DFT results

[DFT (r2SCAN)] Ti3Pd5 [P4/mmm], +2.4% uniaxial strain along [100], other dimensions held: density of states within about 0.2 eV of the Fermi level = 0.639 states/eV per atom, energy relative to the unstrained cell = 5.674 meV/atom, uniaxial stress, positive in tension = 4.754 GPa
[DFT (r2SCAN)] Co3Pt2Al3 [R-3m, #166], cell parameters taken from Co3Pt2Ni3: density of states within about 0.2 eV of the Fermi level = 0.357 states/eV per atom, spin polarisation near the Fermi level = -20.53 %, largest spin moment on one atom = 1.880 μB
[DFT-LDA] B20 PtAl [P213, #198], +1% strain applied along the [110] axis: density of states within about 0.2 eV of the Fermi level = 0.209 states/eV per atom
[DFT (r2SCAN)] Ru3Co3Pt2Ni2 [P4mm, #99]: density of states within about 0.2 eV of the Fermi level = 1.145 states/eV per atom, spin polarisation near the Fermi level = -22.22 %, largest spin moment on one atom = 1.777 μB
[DFT (r2SCAN)] anti-CdI2-type Ta2C: density of states within about 0.2 eV of the Fermi level = 0.224 states/eV per atom, mean Fermi velocity = 5.017 10⁵ m/s, shear modulus (Hill average) = 149.2 GPa, Young's modulus (Hill average) = 378.5 GPa, elastic constant C11 = 494.3 GPa, elastic constant C12 = 172.2 GPa
[HISS] YGaSnSi [P4/mmm]: density of states within about 0.2 eV of the Fermi level = 0.281 states/eV per atom
[MGGAC] Ca2IrZnC [P4/mmm, #123], at 5 GPa: density of states within about 0.2 eV of the Fermi level = 0.418 states/eV per atom
[DFT (PBEsol)] RuPd5 [C2/m, #12], -0.8% strain applied along the [100] axis: density of states within about 0.2 eV of the Fermi level = 1.595 states/eV per atom, energy relative to the unstrained cell = 0.686 meV/atom, uniaxial stress, positive in tension = -1.910 GPa
[hybrid DFT (HSE06)] B2 CoGa, under biaxial strain of +1.5% in the (111) plane: density of states within about 0.2 eV of the Fermi level = 0.276 states/eV per atom, mean Fermi velocity = 3.632 10⁵ m/s, energy relative to the unstrained cell = 5.745 meV/atom, mean in-plane stress, positive in tension = 5.339 GPa
[rev-vdW-DF2] Cr2PdTe6 [P-31m, #162], +1% strain applied along the [11-20] axis: density of states within about 0.2 eV of the Fermi level = 0.447 states/eV per atom, spin polarisation near the Fermi level = 34.97 %, largest spin moment on one atom = 2.693 μB, energy relative to the unstrained cell = 0.331 meV/atom, uniaxial stress, positive in tension = 0.465 GPa
[DFT (r2SCAN)] PbZn2SnSe4 [Pmmm, #47]: density of states within about 0.2 eV of the Fermi level = 0.194 states/eV per atom
[AM05] InAs [P63/mmc, #194]: density of states within about 0.2 eV of the Fermi level = 0.395 states/eV per atom, mean Fermi velocity = 7.340 10⁵ m/s
[DFT (PBEsol)] MoNi3Ge2Si2 [Amm2, #38]: density of states within about 0.2 eV of the Fermi level = 0.589 states/eV per atom
[rev-vdW-DF2] Pd3TeSSe4 [P3m1, #156]: density of states within about 0.2 eV of the Fermi level = 0.449 states/eV per atom
[MS-PBEl] Ag4Bi [C2/m, #12], cell parameters taken from Ag4Sn: density of states within about 0.2 eV of the Fermi level = 0.257 states/eV per atom
[DFT (PBEsol)] Fe3Pd3Mn2 [Pmmm, #47], under biaxial strain of +1.6% in the (001) plane (remark: not the ground state): density of states within about 0.2 eV of the Fermi level = 1.077 states/eV per atom, spin polarisation near the Fermi level = -55.19 %, largest spin moment on one atom = 3.509 μB, energy relative to the unstrained cell = 4.111 meV/atom, mean in-plane stress, positive in tension = 2.825 GPa
[BEEF-vdW] CrRu3 [Pm-3m, #221]: density of states within about 0.2 eV of the Fermi level = 1.155 states/eV per atom, mean Fermi velocity = 4.201 10⁵ m/s
[DFT (PBEsol)] Ni4Pt4Cu [I4/mmm, #139], under biaxial strain of +1.5% in the (110) plane: density of states within about 0.2 eV of the Fermi level = 1.662 states/eV per atom, spin polarisation near the Fermi level = -53.24 %, largest spin moment on one atom = 0.632 μB, energy relative to the unstrained cell = 4.005 meV/atom, mean in-plane stress, positive in tension = 3.176 GPa
[hybrid DFT (HSE06)] InCu2Sb [P21/m, #11]: density of states within about 0.2 eV of the Fermi level = 0.265 states/eV per atom
[r2SCAN+rVV10] HfVSe3Te [P3m1, #156]: density of states within about 0.2 eV of the Fermi level = 0.346 states/eV per atom, spin polarisation near the Fermi level = 78.75 %, largest spin moment on one atom = 1.523 μB
[DFT-LDA] SrNiMnGe2 [I-4m2, #119]: density of states within about 0.2 eV of the Fermi level = 0.876 states/eV per atom, spin polarisation near the Fermi level = -2.56 %, largest spin moment on one atom = 2.275 μB
[DFT (PBEsol)] Ag9Cu [P4/m, #83], under biaxial strain of -3% in the (100) plane: density of states within about 0.2 eV of the Fermi level = 0.263 states/eV per atom, energy relative to the unstrained cell = 13.19 meV/atom, mean in-plane stress, positive in tension = -4.598 GPa
[hybrid DFT (HSE06)] NiLiAs [F-43m, #216]: density of states within about 0.2 eV of the Fermi level = 0.412 states/eV per atom, mean Fermi velocity = 9.074 10⁵ m/s
[vdW-DF-cx] GaBr2 [P-3m1, #164]: density of states within about 0.2 eV of the Fermi level = 0.782 states/eV per atom, mean Fermi velocity = 3.008 10⁵ m/s, energy relative to the Cm structure = 168.8 meV/atom
[DFT (PBEsol)] BaSrCuP2 [Cmc21, #36], under biaxial strain of +1% in the (001) plane: density of states within about 0.2 eV of the Fermi level = 0.619 states/eV per atom, energy relative to the unstrained cell = 1.219 meV/atom, mean in-plane stress, positive in tension = 0.793 GPa
[DFT (PBEsol)] Sn2O [P42/mnm, #136]: density of states within about 0.2 eV of the Fermi level = 0.414 states/eV per atom
[DFT (PBEsol)] La2TeS [R-3m, #166]: density of states within about 0.2 eV of the Fermi level = 0.398 states/eV per atom, mean Fermi velocity = 3.755 10⁵ m/s
[OFR2] Cs2AgPbBr5Cl [I4mm, #107]: density of states within about 0.2 eV of the Fermi level = 0.150 states/eV per atom
[DFT (PBEsol)] CuTiF6 [Immm], on the lattice of CuZrF6: density of states within about 0.2 eV of the Fermi level = 0.498 states/eV per atom, spin polarisation near the Fermi level = -100 %, largest spin moment on one atom = 0.775 μB
[LDA+SOC] HfTi4N5 [I4/mmm, #139]: density of states within about 0.2 eV of the Fermi level = 0.423 states/eV per atom
[DFT (PBEsol)] Pb2HfNbO6 [I4mm, #107]: density of states within about 0.2 eV of the Fermi level = 0.417 states/eV per atom, energy relative to the P4/mmm structure = -3.43 meV/atom
[vdW-DF2] Ta3Mo5 [Imm2], at 8 GPa: density of states within about 0.2 eV of the Fermi level = 0.485 states/eV per atom